Simulation summary

crystal & method & remark & log10(k$_{f}$/s⁻¹) at 200 °C & log10(k$_{f}$/s⁻¹) at 300 °C & log10(k$_{f}$/s⁻¹) at 400 °C & log10 of the reverse reaction rate per site in s⁻¹ at unit coverages and 300 °C & log₁₀ of the surface reaction probability per collision from the gas phase at 300 °C \\
\hline
elementary step BCl$_{3}$* + * → BCl$_{2}$* + Cl* on Cu(111) & harmonic transition-state theory on rev-vdW-DF2 & this method missed its lab check on barriers & 11.1 & 11.4 & 11.7 & 8.5 & -1.2 \\